1. Pd3In7 [Im-3m], +1.2% uniaxial strain along [001]: MACE-MPA-0 (machine-learned potential) E(ε) − E(0) 0.889 meV/atom, uniaxial tensile stress (negative in compression) 1.064 GPa
2. Hg6S4SeTe [P3m1], ε = -3% along [11-20], all other strain components zero: LDA E(ε) − E(0) 5.858 meV/atom, uniaxial tensile stress (negative in compression) -2.414 GPa
3. Pb4SSnTe4 [I4/mmm], -2.4% [001] uniaxial strain: PET-OMAD-S (machine-learned potential) E(ε) − E(0) 7.524 meV/atom, uniaxial tensile stress (negative in compression) -3.364 GPa
4. MgNi9Y2 [R3m], +1.5% biaxial (10-10) strain at constant perpendicular cell length: SevenNet-0 (machine-learned potential) E(ε) − E(0) 5.831 meV/atom, mean in-plane stress σ_∥ (positive = tensile) 4.323 GPa